1. rhombohedral ZnInAsTe (space group R3m, no. 160), temperature: 600, carriers: holes, doping: 19: r2SCAN thermoelectric power factor (PF) anisotropy ratio, best/worst axis, with hole doping optimized for the best axis (AMSET, T = 600 K) 1.0, p-type zT_max at 600 K for an assumed κ$_{lat}$ 0.73, hole deformation potential 2.2 eV, electronic contribution to the dielectric constant as entered in AMSET 10.2